DFT results

Calculations on an Y(Zn) center in ordered Mg0.125Zn0.875Se [F-43m] (an ordered alloy, on the 4b site with 4 Se neighbours at a mean 2.47 Å, in the growth that favours it most, with chemical potentials relative to the elements of -2.95 eV for Y and 0 eV for Zn) with r2SCAN with HSE06 band edges + a hydrogenic model with r2SCAN's band mass (remark: not checked against measurements) yield a formation energy (charge 0, Fermi level at VBM) of 2.12 eV.
With HSE06, we obtain for an O atom (bonded to 1 Si at 1.60 Å and 1 Hf at 2.01 Å with an angle of 129°; 1.9 Å from the defect's centre; 1.0 Å into the amorphous HfO2 from the SiO2/HfO2 interface nearest the channel's upper face) at an O vacancy (charge +2; 2.7 Å into the amorphous HfO2 from the SiO2/HfO2 interface nearest the channel's upper face) in a stack of HfO2/SiO2 on Si(001) (remark: one small model of the interface) a ground-state IAO charge of O of -0.87 e.
Calculations on the reaction (CH3)3CNH2* → CH3C(CH2)(CH3)NH2* + H* on Ru(0001) precovered with 2.9 tmm per nm² (1.02 nm² cell, tmm: trimethylenemethane) with RPBE//rev-vdW-DF2 (remark: the reactant is unbound in this method, so this means little) yield an activation energy from the adsorbed reactant of 2.79 eV.
With r2SCAN on HSE06 geometries, we obtain for the (N(O) + Y(Ti)) complex in anatase TiO2 (charge +1, spin 1/2, about Cs symmetry, nucleus: Ti with 5 O at 1.79 to 2.03 Å and 1 N at 2.13 Å, 2.13 Å from the atom with the most spin) (remark: in a test radical the isotropic part was over 25% off the all-electron value) an A_iso(⁴⁷Ti) of 3.21 MHz and an A_dip(⁴⁷Ti) (A∥ = A_iso + 2A_dip) of 0.23 MHz.
Calculations on a Sc(Mg) center in MgO (charge 0, spin 1/2, about D4h symmetry, nucleus: O with 5 Mg at 2.08 to 2.13 Å and 1 Sc at 2.14 Å, 2.14 Å from the atom with the most spin, mean of 2 alike) with HSE06 yield a smallest-magnitude principal value of the ¹⁷O hyperfine tensor of 0.64 MHz, a principal component of A(¹⁷O) with the second-largest magnitude of 2.15 MHz, an oxygen-17 hyperfine interaction tensor eigenvalue farthest from zero of 2.15 MHz and a core spin-polarisation contribution to A_iso(¹⁷O) of -0.92 MHz.
With r2SCAN ΔSCF on r2SCAN+rVV10 geometries, we obtain for a surface Ge atom (bonded to H and 3 Ge; 1.6 Å below the adsorbate-free surface's top heavy atom) beside reacted SiH2I2 (split into H3IO2Si (with H2O2 from the slab, with no bond to the surface), H (on Ge) and I (on Ge)) on Ge(100)-2×1 surface saturated with H–Ge–Ge–OH dimers, all oriented the same way within a row (coverage 0.78 per nm²) (remark: its lab check passed, but had no case like this; a 3p hole stands in for the 3d one; other products may be lower) a Ge 3d5/2 BE (vs. E_vac of the adsorbate-free surface, one-point calibration to experiment) of 33.93 eV, a Ge 3d5/2 core-level shift with respect to the substrate line of 0.08 eV, an initial-state contribution to the Ge 3d5/2 core-level shift relative to the substrate peak of -0.07 eV and a Ge 3d5/2 XPS shift due to final-state effects, measured from the substrate's own peak of 0.15 eV.
Calculations on initially bare diamond(100), with symmetric dimers (2×1), after adsorbing 1.0 HF per nm² (1.01 nm² cell) with r2SCAN+rVV10 (remark: r2SCAN+rVV10's magnetism here may be an artefact; this method missed its lab check on level shifts) yield an E_HOMO of the slab's top half (vs. vacuum level) of -5.96 eV and a LUMO energy of the top half of the slab with respect to the vacuum level of -4.05 eV.
Calculations on an O atom (bonded to H and C, and to Cu of the surface; donating an H bond to O) of intact adsorbed hexafluoroacetylacetone (enol) on adsorbate-free Cu(100) (coverage 0.99 per nm²) with RPBE ΔSCF on r2SCAN+rVV10 geometries (remark: its lab check passed, but had no case like this) yield an EB(O 1s) (EF = 0, calibrated to one experimental line) of 532.44 eV.
Calculations on intact adsorbed butanal on silylated SiO2 (α-cristobalite, (101) face) with 2.4 –OSi(CH₃)₃ and 2.4 residual OH per nm² (coverage 0.61 per nm²) with r2SCAN on r2SCAN+rVV10 geometries (remark: one of several forms of this termination; at best metastable, as a reacted form is lower) yield a ΔVL on adsorption with respect to the adsorbate-free substrate of -0.23 eV.
Calculations on interstitial O in Ti2AlN [P63/mmc] (under 1 bar each of H2O and H2, if no compound forms) with PBEsol on rescaled r2SCAN geometries (remark: not checked against measurements; beyond the dilute limit, so only a formal value) yield a log₁₀ solubility of O (O/host atomic ratio) at 100 °C of 12.8, a log₁₀ solubility of O (O/host atomic ratio) at 400 °C of 5.9 and a log₁₀ solubility of O (O/host atomic ratio) at 800 °C of 2.9.
With LAK on r2SCAN geometries, we obtain for a Ga atom (bonded to 5 O; 3.93 Å from the defect) at an O vacancy holding one H (charge -1; as H on metal; the missing O was bonded to 2 In and 1 Ga; nearest metals Zn at 1.6 Å, Ga at 1.7 Å, In at 2.3 Å, In at 2.5 Å and In at 3.7 Å) in amorphous In-Ga-Zn-O (In:Ga:Zn = 1:2:1) (remark: such values missed their lab check; a learned potential made the glass; metals trap two of the electrons, and in HSE06 such forms are almost never as stable as charge +1; the sign means little, as η is near 1) a C_Q (e²qQ/h) of ⁷¹Ga of 18.1 MHz.
Calculations on an ordered monolayer of the phosphonic acid C11H25O3P (R-PO(OH)2 → RPO3H* + H*, R = undecyl, H* on a surface anion) on wurtzite ZnO, clean (10-10) surface with r2SCAN+rVV10 on rev-vdW-DF2 geometries (remark: not checked against measurements; a small difference, which magnifies errors; at one density or more, protons moved, so the layer isn't quite the equation's product) yield a ΔE per added molecule (2.39 → 2.98 molecules/nm², ΔE < 0 favorable) of -4.1 eV.
With r2SCAN, we obtain for Mo migration by the vacancy mechanism in Ta2AlC [P63/mmc] (on Al's site, paired with a vacancy of Al) a local magnetic moment on Mo in the most stable configuration of 0 μB, a relaxation volume in the lowest-energy state of 1.3 Å3, a d_min(Mo-Ta) in the lowest-energy configuration of 2.80 Å and a d_min(Mo-Al) in the lowest-energy configuration of 2.92 Å.
Calculations on layered hexagonal (held flat) Al0.75Sc0.25N with Zr on 6.25% of the cation sites and compensating vacancies on 2.08% of the cation sites (clamped to the wurtzite phase's (0001) plane at -2% biaxial strain, one quasi-random Al32Sc12Zr3N48 cell) with PBEsol (remark: not checked against measurements) yield an a-axis length of 3.218 Å and a cell parameter c of 4.585 Å.
With LAK on r2SCAN geometries, we obtain for InAlP2 (space group P-4m2) with 12.5% of the Al atoms replaced by Mg (1.4×10²¹ cm⁻³) (ordered alloy, periodic array of neutral dopants, at the undoped r2SCAN lattice, no spin-orbit coupling) (remark: the same calculation in HSE06 missed its lab check) a Drude optical mass parallel to c for the rigid valence bands of the undoped host with the same number of holes of 0.758 m₀ and an optical effective mass perpendicular to the c axis of the undoped host in the rigid-band approximation at the same hole concentration of 0.720 m₀.
Calculations on an O atom (bonded to 1 In, 1 Ga and 1 Zn; to 2 In, 1 Ga and 1 Zn without the defect; 3.48 Å from the defect) at interstitial H (charge -1; as a hydroxyl; nearest metals Ga at 2.4 Å, Ga at 2.5 Å, In at 2.6 Å, In at 2.9 Å and Ga at 3.3 Å) in amorphous In-Ga-Zn oxide (In:Ga:Zn = 3:2:1) with r2SCAN (remark: such values missed their lab check; a learned potential made the glass; metals trap two of the electrons, and in HSE06 such forms are almost never as stable as charge +1) yield a NQCC C_Q for ¹⁷O of 3.94 MHz and an electric field gradient asymmetry parameter of 0.62.